Calculations on a Cl atom (in Cl3Si; bonded to Si, and to Al of the surface; Cl-Si 2.24 Å, Cl-surface Al 2.34 Å) of the adsorbed product of the step Si2Cl6 → SiCl3* + SiCl3* (SiCl3 = trichlorosilyl) on clean AlN(10-10) slab (coverage 1.08 per nm²) with r²SCAN+rVV10 (remark: the product may have lower forms) yield a perpendicular height above the outermost heavy atom of the adsorbate-free substrate of 2.2 Å.

With r²SCAN+rVV10, we obtain for a Zr atom (in C9H24N3Zr; bonded to 3 N, H and C, and to 2 O of the surface) of reacted Zr(NEtMe)4 (split into C9H24N3Zr (on Mo and O) and C3H8N (on Mo)) on Mo(110)-(2×1) with 0.5 ML of O in threefold hollow sites (coverage 0.55 per nm²) (remark: other products may be lower) a perpendicular height above the outermost heavy atom of the adsorbate-free substrate of 1.6 Å.

With r²SCAN+rVV10, we obtain for a Cl atom (in Cl3Nb; bonded to Nb, and to Si of the surface; Cl-Nb 2.54 Å, Cl-surface Si 2.28 Å) of reacted NbCl5 (split into Cl3Nb (on Ni and Si), Cl (on Si) and Cl (on Ni and Si)) on clean (010) face of orthorhombic NiSi (Pnma, shortest axis b) (coverage 0.89 per nm²) (remark: the thin slab distorts; the surface is metastable, as it has a lower form; other products may be lower) a perpendicular height above the outermost heavy atom of the adsorbate-free substrate of 2.2 Å.

Calculations on a Br atom (bonded to 3 Ir of the surface; Br-surface Ir 2.60 to 2.62 Å) of reacted SiBr4 (split into Br2Si (on Ir and O) and 2 × Br (on Ir)) on 0.25 ML O(fcc)/Ir(111)-(2×2) (coverage 0.98 per nm²) with r²SCAN+rVV10 (remark: other products may be lower) yield a perpendicular height above the outermost heavy atom of the adsorbate-free substrate of 0.8 Å.